DFT results

At the r2SCAN level, interfacial O in the Rh(111)/Ta-TaN(0001) coincidence interface (Ta-terminated TaN, WC structure type) (Γ = 1/1.00 atoms/nm², 16:13 interface supercell, twisted by 13.9°, TaN lattice strained 1.5% and 1.5%) (remark: not checked against measurements; an idealized interface, with no sites tried inside the TaN; the host has moments that may be an artifact; the conductor would break within itself first) shows a free surface segregation energy, bulk Rh interstitial site → Rh fracture surface (negative when surface-bound) of -3.23 eV. According to r2SCAN, O at the coincidence boundary between Rh (111) and Ti (0001) (one solute per 1.00 nm² of interface, lattice-matched at 16:13 surface cells with a 13.9° twist, mismatch strain of 1.6% and 1.6% taken up by Ti) (remark: not checked against measurements; an idealized interface, with no sites tried inside the Ti; a lower structure may exist; the conductor would break within itself first) has a free-surface segregation energy from an interstitial site in bulk Rh (negative if bound) (solute on the Ti fracture surface) of -7.13 eV. According to r2SCAN, interfacial O in the Rh(111)/N-TiN(111) coincidence interface (N-terminated TiN) (Γ = 1/1.00 atoms/nm², 16:13 interface supercell, twisted by 13.9°, TiN lattice strained -0.4% and -0.4%) (remark: not checked against measurements; an idealized interface, with no sites tried inside the TiN; the host has moments that may be an artifact) has an E_seg^FS, interstitial solute from bulk Rh to the TiN fracture surface (negative = bound) of -1.85 eV. At the r2SCAN level, fcc Rh symmetric tilt Σ5 (310)/[001] GB with B solute (1 solute atom per 0.91 nm²) (remark: not checked against measurements) shows a solute segregation energy at the fracture surface, lowest-energy site of both surfaces, relative to an interstitial site in bulk Rh (negative means attraction to the surface) of -1.12 eV.